Computed values

## trigonal BeCu$_2$ in #164
r2SCAN results
theoretical density: 7.27 g/cm^3
formation energy ΔE$_{cp}$ relative to the most competing phases: 70 meV atom⁻¹
energy of cohesion: 3.87 eV atom⁻¹
total DOS at the Fermi energy: 0.29 per eV per atom

## orthorhombic ordered K$_{0.5}$Na$_{0.5}$MgF$_3$ in #38
r2SCAN results
theoretical density: 3.07 g/cm^3
formation energy ΔE$_{cp}$ relative to the most competing phases: 26 meV atom⁻¹
energy of cohesion: 4.58 eV atom⁻¹

## KBiTi2O6 in I4mm
r2SCAN results
theoretical density: 5.61 g/cm^3
energy of cohesion: 5.61 eV atom⁻¹
observed: K0.5Bi0.5TiO3 (alloy, tetragonal, P4mm): density = 5.77 g/cm³ (ceramic, 298 K, X-ray density, powder XRD Rietveld)

## trigonal PdHBr in #156
r²SCAN+rVV10 results
theoretical density: 5.88 g/cm^3
formation energy ΔE$_{cp}$ relative to the most competing phases: 146 meV atom⁻¹
energy of cohesion: 2.85 eV atom⁻¹

## tetragonal AlNaTe$_2$ in #122
r2SCAN results
theoretical density: 3.74 g/cm^3
formation energy ΔE$_{cp}$ relative to the most competing phases: -6 meV atom⁻¹
energy of cohesion: 3.14 eV atom⁻¹

## trigonal W$_2$Au$_3$Rb$_7$O$_8$ in #164
r²SCAN+rVV10 results
theoretical density: 5.62 g/cm^3
formation energy ΔE$_{cp}$ relative to the most competing phases: 80 meV atom⁻¹
energy of cohesion: 4.52 eV atom⁻¹

## orthorhombic SnAlF$_5$ in #74
r²SCAN+rVV10 results
theoretical density: 3.61 g/cm^3
formation energy ΔE$_{cp}$ relative to the most competing phases: 116 meV atom⁻¹
energy of cohesion: 4.83 eV atom⁻¹

## hexagonal Bi$_2$HgAu$_3$ in #187
r2SCAN results
theoretical density: 13.30 g/cm^3
energy of cohesion: 2.53 eV atom⁻¹
total DOS at the Fermi energy: 0.28 per eV per atom